Computed values

| Formula | Space group | System | Functional | Remark | Result |
|---|---|---|---|---|---|
| bare (010)-oriented β-Ga<sub>2</sub>O<sub>3</sub> surface | - | surface Ga atom (bonded to 3 O, and to F of the adsorbate; 0.1 Å below the adsorbate-free surface's top heavy atom; one of 3 alike) beside intact adsorbed MoF6, coverage 0.73 per nm² | r²SCAN on r²SCAN+rVV10 geometries | the surface is metastable, as it has a lower form; partly dissociated, with a bond stretched by over 18%; at best metastable, as a reacted form is lower; a bond of the surface opens | Bader charge of Ga (ground state) 1.91 e; Bader charge of Ga (with the core hole, counting its charge) 2.32 e; range of the initial-state Ga 2p3/2 shifts over the like atoms (highest less lowest) 0.40 eV |
| MoSi2 | I4/mmm | Ga migration by the vacancy mechanism, on Si's site, paired with a vacancy of Si | DFT (r2SCAN) | - | Bader charge of Ga (in the lowest state) 0.18 e; magnetic moment of Ga (in the lowest state) 0 μB; relaxation volume (in the lowest state) 0.2 Å³; shortest Ga-Si distance (in the lowest state) 2.56 Å; shortest Ga-Mo distance (in the lowest state) 2.60 Å |
| α-gallium(III) nitride | - | calcium-for-gallium substitution neighboring a sulfur-for-nitrogen substitution (Ca<sub>Ga</sub>–S<sub>N</sub>), charge 0, atom: Ga with 3 N at 1.91 to 1.93 Å and 1 S at 2.23 Å, 2.2 Å from the defect | DFT (r2SCAN) | - | Bader charge of Ga (ground state) 1.55 e; change in the Bader charge of Ga (from the perfect crystal) -0.06 e |
| cubic gallium(III) phosphide | - | rhodium-for-gallium substitution (Rh<sub>Ga</sub>), charge +2, atom: Ga with 4 P at 2.35 to 2.42 Å, 3.8 Å from the defect | DFT (r2SCAN) | - | Bader charge of Ga (ground state) 0.78 e; change in the Bader charge of Ga (from the perfect crystal) -0.02 e |